Simulation summary

[HSE] zircon-type hafnium(IV) silicate, W interstitial defect (W_{i}): shortest W–O separation, defect charge -1 = 2.14 Å, shortest W–O separation, defect charge -2 = 2.16 Å, shortest W–O separation, defect charge -4 = 2.17 Å
[HISS] nitrogen substituting for oxygen in amorphous indium zinc oxide with In:Zn = 5:1, at an O site originally bonded to Zn at 1.90 Å, In at 2.09 Å, In at 2.22 Å (remark: a learned potential made the glass; not checked against measurements, and a related check on crystals missed; a single hole may be bound too weakly; one site in one model): trap depth Ec − Et (+1/0) = 0.49 eV, trap depth Ec − Et (0/-1) = -0.15 eV, trap level Et − Ev (+1/0) = 2.43 eV, trap level Et − Ev (0/-1) = 3.08 eV